First-principles data

## Ag1 Cu1 Ge1 Se4 Zn1 (#5)
PET-OMat-S (machine-learned potential) results
ΔH_mix relative to Ag₂ZnGeSe₄ (I4̄2m) and Cu₂ZnGeSe₄ (I4̄2m): 6.352 meV/atom

## Ca1 Ge2 Pd1 Pt1(100) surface (#129), film thickness 6.5 Å
HSE06 results
remark: doubtful
average DOS within approximately ±0.2 eV of the Fermi level: 0.471 states/eV per atom

## La1 P1 Pd1(112̄0) surface (#194), film thickness 4.2 Å
HISS results
calculated minimum direct band gap: 1.363 eV

## Br5 Cs2 I1 Th1 (#107)
BEEF-vdW results
E_f: -2.03 eV atom⁻¹